| formula | symmetry | method | remark | excess enthalpy over a mechanical mixture of I4̄ Li₂TlAlSe₄ and I4̄ Li₂TlAlS₄ [meV/atom] |
|---|---|---|---|---|
| Li₄Tl₂Al₂Se₃S₅ | P1, triclinic | DFT (r2SCAN) | doubtful: it includes the strain energy of another functional's geometry | 3.520 |